First-principles data

Within r2SCAN, Re at the Pb position in tetragonal PTO (remark: the spin is unsure; this charge state isn't settled) is found to have a local magnetic moment on the Re atom in charge state +4, within its PAW sphere of 0.86 μ_B, a local magnetic moment on the Re atom in charge state +3, within its PAW sphere of 1.63 μ_B, a local magnetic moment on the Re atom in charge state +2, within its PAW sphere of 0.84 μ_B and a local magnetic moment on the Re atom in charge state -1, within its PAW sphere of 1.77 μ_B.